Computed values

| Crystal | Symmetry | Case | Theory | Lowest q = 0 optical phonon frequency ν_opt (minus sign if imaginary) [cm^-1] |
|---|---|---|---|---|
| wurtzite HgS | - | constrained to the CdS lattice | Stillinger-Weber (force field) | 54.79 |
| TaN | P63/mmc, hexagonal | constrained to the HfN lattice | PET-OMAD-S (machine-learned potential) | 71.42 |
| L12 Cu3Ag | Pm-3m | +1% biaxial strain in the (001) plane | r2SCAN | 128.5 |
| Si2GeN4 | P21/m, monoclinic | uniaxially strained by +1% along [010] | PBEsol | 133.3 |
| NiSi2 | Fm-3m | +1.8% shear strain between [001] and [110] | GFN1-xTB (tight binding) | 174.1 |
| NiGeAs | F-43m, cubic | - | PBE | 141.0 |
| ordered W0.5Mo0.5Se2 | P-6m2, hexagonal | under biaxial strain of +2.4% in the (0001) plane | LDA | 25.85 |
| Cu3Au-type MnNi3 | - | - | MEAM (force field) | 212.7 |
| NbSe2 | - | freestanding sheet, strained +1% along both in-plane axes | GFN1-xTB (tight binding) | 110.0 |
| Na3In3P2 | Pmmm, orthorhombic | - | MACE-MPA-0 (machine-learned potential) | -93.79 |
| L12 Pd3Sn | Pm-3m, cubic | - | r2SCAN | 106.5 |
| PtS2 | P-3m1, trigonal | under biaxial strain of +1% in the (0001) plane | PBE+D3(BJ) | 284.8 |